Calculated properties

At the r2SCAN level, Y2GaGe2 (P4/mbm) shows a first-neighbor distance r(Ge–Ge) of 2.50 angstrom, a first-neighbor distance r(Ga–Ge) of 2.85 angstrom and a first-neighbor distance r(Y–Ge) of 2.90 angstrom.
At the r2SCAN level, Pd8Ga2P (C2/m) shows a first-neighbor distance r(Pd–P) of 2.34 angstrom and a first-neighbor distance r(Pd–Ga) of 2.47 angstrom.
According to r²SCAN+rVV10, Ba2BeNpSe5 (Cmc2_1) has a first-neighbor distance r(Be–Se) of 2.16 angstrom, a first-neighbor distance r(Np–Se) of 2.75 angstrom and a first-neighbor distance r(Ba–Se) of 3.17 angstrom.
At the r²SCAN+rVV10 level, TaS2BrCl (P-1) shows a first-neighbor distance r(S–S) of 2.03 angstrom, a first-neighbor distance r(Ta–S) of 2.47 angstrom, a first-neighbor distance r(Ta–Cl) of 2.56 angstrom and a first-neighbor distance r(Ta–Br) of 2.72 angstrom.
At the r²SCAN+rVV10 level, Cs2Y2NpS6 (C2/m) shows a first-neighbor distance r(Np–S) of 2.71 angstrom, a first-neighbor distance r(Y–S) of 2.75 angstrom and a first-neighbor distance r(Cs–S) of 3.49 angstrom.
At the r²SCAN+rVV10 level, K4CdAs2 (R-3m) shows a first-neighbor distance r(Cd–As) of 2.48 angstrom and a first-neighbor distance r(K–As) of 3.28 angstrom.
According to r²SCAN+rVV10, CsEuI2Cl (P4/mbm) has a first-neighbor distance r(Eu–Cl) of 2.77 angstrom, a first-neighbor distance r(Eu–I) of 3.18 angstrom and a first-neighbor distance r(Cs–I) of 4.07 angstrom.
According to r2SCAN, Sc4InAlN2 (P-6m2) has a first-neighbor distance r(Sc–N) of 2.21 angstrom, a first-neighbor distance r(Sc–Al) of 3.03 angstrom and a first-neighbor distance r(Sc–In) of 3.14 angstrom.
According to r²SCAN+rVV10, AgSCl (Cm) has a first-neighbor distance r(S–S) of 1.96 angstrom, a first-neighbor distance r(Ag–S) of 2.50 angstrom and a first-neighbor distance r(Ag–Cl) of 2.51 angstrom.
At the r²SCAN+rVV10 level, K2Tl2CdCl6 (C2/m) shows a first-neighbor distance r(Cd–Cl) of 2.65 angstrom, a first-neighbor distance r(K–Cl) of 3.07 angstrom and a first-neighbor distance r(Tl–Cl) of 3.11 angstrom.
According to r2SCAN, La2Zn3Al (Fmmm) has a first-neighbor distance r(Zn–Al) of 2.59 angstrom and a first-neighbor distance r(La–Zn) of 3.23 angstrom.
According to r2SCAN, Sc8Cu2Ag (C2/m) has a first-neighbor distance r(Cu–Cu) of 2.68 angstrom, a first-neighbor distance r(Sc–Cu) of 2.70 angstrom and a first-neighbor distance r(Sc–Ag) of 2.89 angstrom.